First-principles data

According to DD-RSH-CAM, palladium replacing bismuth in rhombohedral Bi2Te3 has a distance from the Pd atom to its nearest neighbour, Te (charge +1) of 2.71 Å, a displacement of the Pd atom from the lattice site (charge +1) of 0.36 Å, a distance from the Pd atom to its nearest neighbour, Te (charge 0) of 2.70 Å, a displacement of the Pd atom from the lattice site (charge 0) of 0.30 Å, a distance from the Pd atom to its nearest neighbour, Te (charge -1) of 2.68 Å and a displacement of the Pd atom from the lattice site (charge -1) of 0.28 Å.